compound & symmetry & system & theory & remark & result \\
\hline
Mg at the Σ5 (210)[001] symmetric tilt grain boundary in bcc Mo & - & substituting on the most compressed Mo site, one solute atom per 0.89 nm² & r2SCAN & this method missed its lab check & solute segregation energy, referenced to a substitutional site in bulk Mo (negative values favour segregation) -0.04 eV \\
polar Pca2₁ phase of ZrO$_2$ with 6.25 cat.% Sr and compensating vacancies on 3.12% of O sites & - & (001) film, 0% biaxial strain, Zr$_{30}$Sr$_2$O$_{62}$ SQS cell, single domain, axis 1 = long axis, axis 3 ∥ P (fluorite reference) & r2SCAN+rVV10 & not checked against measurements & piezoelectric coefficient e$_{33}$ -1.59 C m⁻²; piezoelectric coefficient e$_{31}$ -1.23 C m⁻²; piezoelectric coefficient e$_{32}$ -2.11 C m⁻²; piezoelectric coefficient e$_{15}$ -0.30 C m⁻²; piezoelectric coefficient e$_{24}$ 0.57 C m⁻² \\
(O$_2$)_i in amorphous In–Ga–Zn–O (In:Ga:Zn = 4:2:3) & - & void-adjacent site where it sits as triplet O$_2$ in charge state 0, neither O bonded to a metal, E$_F$ at the CBM, relative to O$_2$ gas & HSE06 & a learned potential made the glass; not checked against measurements, and a related check on crystals missed; without dispersion; one site in one model & formation energy of the defect in the 0 charge state 0.90 eV; formation energy of the defect in the -1 charge state -0.12 eV; formation energy of the defect in the -2 charge state -0.59 eV \\
the reaction cyclo[C(CH2CH3)CH2CH2CHCH]* → EtCpH* + H* on Ru(10-15) & - & EtCpH: 1-ethylcyclopentadiene & harmonic transition-state theory on RPBE//rev-vdW-DF2 & - & decadic logarithm of the forward rate coefficient in s⁻¹ at 200 °C 12.2; decadic logarithm of the forward rate coefficient in s⁻¹ at 300 °C 12.3; decadic logarithm of the forward rate coefficient in s⁻¹ at 400 °C 12.5; common logarithm of the rate constant of the back reaction in s⁻¹ per site, at 300 °C and unit coverages 8.3 \\
diamond cubic Si & Fd$\bar{3}$m, No. 227 & substitutional Cd (CdSi), lowest-energy configuration for each charge state & DD-r2SCAN & - & relaxation volume for q = -1, E$_F$ at the VBM 9.8 Å³; relaxation volume of the defect with charge -1, electron chemical potential at the CBM 12.5 Å³; change in formation energy per unit tensile biaxial strain in the (001) plane for charge state -1 with the Fermi level at the valence band maximum -76 meV/%; rate of change of the formation energy with uniaxial-stress tensile strain along [110], q = -1, Fermi energy at the valence band edge, lowest value over orientations -63 meV/%; maximum strain derivative of the defect formation energy over orientations, uniaxial tension along [110], charge state -1, Fermi level at the VBM -8 meV/% \\
HBr adsorbed on α-cristobalite SiO2(101) with 4.9 single silanols per nm² & - & coverage 0.61 per nm², intact & r2SCAN+rVV10 & this method missed its lab check & adsorption energy E$_{ads}$ (negative = exothermic) -0.40 eV \\
platinum selenide (Pt$_5$Se$_4$) & P2$_1$/c, No. 14 & r2SCAN-optimized geometry with lattice parameters b < a < c & r2SCAN + Boltzmann transport with a constant relaxation time & this method missed its lab check on Hall coefficients for a constant mean free path & ordinary R$_H$ at 295 K (low-field limit, directional average, negative if electron-like) 1.25 ×10⁻¹⁰ m³/C \\
pair of neutral H and Pt atoms in vacuum & - & interaction energy as a fraction of the bare internuclear repulsion, lowest state identified & scalar-relativistic r2SCAN & not checked against measurements & screening function χ at an internuclear separation of 0.07 Å 0.526; screening function χ at an internuclear separation of 0.1 Å 0.427; screening function χ at an internuclear separation of 0.125 Å 0.365; screening function χ at an internuclear separation of 0.15 Å 0.312; screening function χ at an internuclear separation of 0.2 Å 0.231; screening function χ at an internuclear separation of 0.25 Å 0.176 \\
the reaction HCN* → CN* + H* on Si-terminated C54-TiSi2(111) & - & - & harmonic transition-state theory on rev-vdW-DF2 & this method missed its lab check on barriers; the surface itself rearranges & common logarithm of the rate constant of the back reaction in s⁻¹ per site, at 300 °C and unit coverages 6.2 \\
polar o-phase (Pca21) HfO$_2$ (010) film with 6 layers of metal ions and vacuum on both sides & - & polar axis: c, surface substitution: O by NH, 1 per face, cell area: 26 Å² & r2SCAN on r2SCAN+rVV10 geometries & not checked against measurements; sensitive to the arrangement of H & magnitude of the vacuum-level step across the film 0.00 eV \\
surface reaction TiI₄(ads) + H(ads) → TiI₃(ads) + HI(ads) on γ-TiAl(110), Al-terminated & - & - & RPBE//rev-vdW-DF2 & this method puts whole depositions too far uphill; may include the slab's own magnetism; an adsorbed state has a lower form, perhaps behind a barrier & ΔE$_{rxn}$ (species adsorbed separately) 0.50 eV \\
single chromium atom on the (0001) face of cobalt & - & - & r2SCAN+rVV10 & this method missed its lab check on metal adatoms; functionals disagree on its spin & energy of adsorption from the free atom (negative for stable adsorption) -2.789 eV \\
gas-phase dissociative ionization e⁻ + Se(OH)(OMe) → Se(OH) + OCH3⁺ (rearranged) + 2 e⁻ & - & - & r2SCAN-D4//ωB97X-D3(BJ) & not checked against measurements & minimum energy thermochemically required for the reaction at 0 K 9.70 eV \\
hydrogen loss from adsorbed NH$_2$ (NH$_2$* → NH* + H*) on the Mo/Si-terminated (110) slab of tetragonal MoSi$_2$ & - & - & optB88-vdW//rev-vdW-DF2 & not checked against measurements & ΔE$_{rxn}$ (species adsorbed separately) -0.25 eV \\
gaseous SiCl2F2 & - & 10 Pa in 100 Pa of N2 & unimolecular rate theory on ωB97M-V//PBE0-D3(BJ) & this method missed its lab check on main-group rates & log10 of an upper bound on the summed rates of all one-step unimolecular decomposition channels in s⁻¹ at 100 °C -50.8; log10 of an upper bound on the summed rates of all one-step unimolecular decomposition channels in s⁻¹ at 200 °C -36.7; log10 of an upper bound on the summed rates of all one-step unimolecular decomposition channels in s⁻¹ at 300 °C -27.7; log10 of an upper bound on the summed rates of all one-step unimolecular decomposition channels in s⁻¹ at 400 °C -21.4 \\
free-standing wz-AlN(11$\bar{2}$0) (bulk space group P6_3mc, thickness of 12 cation layers) & - & bare surfaces & LDA on r2SCAN+rVV10 geometries & not checked against measurements & surface energy σ (mean of both faces) 2.6 J/m²; energy difference ΔE relative to the bulk P63mc wurtzite polymorph 358.3 meV per cation; magnitude of the vacuum-level step across the film 0.00 eV \\
interstitial H at the coincidence interface of tetragonal MoSi2(110) with β-Si3N4(0001) & - & area per solute 0.53 nm², supercell with 3:1 surface cells, rotation angle 29.9°, in-plane strains in Si$_3$N$_4$ of 3.1% and 2.8% & r2SCAN & not checked against measurements; an idealized interface, with no sites tried inside the Si3N4; may not be fully relaxed; the fracture surfaces are metastable; includes a transfer of charge that parted faces wouldn't have & ΔE$_{FS}$ of an interstitial solute, bulk MoSi$_2$ site to Si$_3$N$_4$ fracture surface (negative if bound) -2.36 eV \\
α-Si3N4 & P31c & Sr on Si's site, on the 6c site with 4 N neighbours at a mean 1.74 Å & DD-RSH-CAM & a charge may not be stable; the carriers may be the host's own & (+4/+3) transition level above the valence band 0.20 eV; (+4/+3) transition level below the conduction band 7.05 eV \\
breaking of the Ge-Si bond in a cluster model of SiGe, GeH(SiH$_3$)(OH)-SiH$_3$, on reaction with F⁻ in the aqueous phase & - & 3 additional explicit water molecules, 1 M etchant, direct pathway without adduct formation & ωB97M-V/C-PCM//B3LYP-D4 & this method missed its lab check; the change with temperature is unreliable; ωB97M-V's barriers for Ge and SiGe are far above those from measured etch rates & log10 k (Eyring, per bond, k in s⁻¹, 80 °C, 1 M etchant) -8.0 \\
gaseous SnCl(OEt) & - & name: chloro(ethoxo)tin & ωB97X-D3(BJ) & - & q$_{Hirshfeld}$(Sn) 0.51 e; q$_{Hirshfeld}$(Cl) -0.26 e; q$_{Hirshfeld}$(OEt) -0.26 e \\
Y/F co-doped HfO$_2$ (antipolar o-phase, Pbca, 6.25% Y on cation sites, 3.12% F on anion sites) & - & fully relaxed, single Hf$_{30}$Y$_2$O$_{62}$F$_2$ SQS & r2SCAN+rVV10 & - & effective coordination of F atoms 3.0; average bond length of F 2.207 Å \\
scandium silicide (ScSi) & Cmcm, No. 63 & (201) facet, axes: 4.0 × 9.9 × 3.7 Å & RPBE//rev-vdW-DF2 & not checked against measurements & surface energy σ 1.4 J/m² \\
stepped Rh(211) with one Rh atom at a depth of 2.2 Å replaced by B & - & optimized geometry has B off its nominal site & BEEF-vdW on rescaled rev-vdW-DF2 geometries & the same calculation in rev-vdW-DF2 missed its lab check on pure metals & reaction energy of B-for-Rh substitution by BH$_3$ gas, with 3/2 H$_2$(g) and solid Rh as by-products -0.48 eV; segregation energy ΔE$_{seg}$ referenced to a like site 4.5 Å beneath the surface (negative values favour this site) -0.74 eV \\
rutile SnO2 & P42/mnm & interstitial H, charge +1, atom: O with 1 H at 0.99 Å and 3 Sn at 2.19 to 2.21 Å, 1.0 Å from the defect & r2SCAN & - & net Bader charge on O in the ground state -1.32 e; change in O Bader charge relative to the perfect crystal -0.03 e \\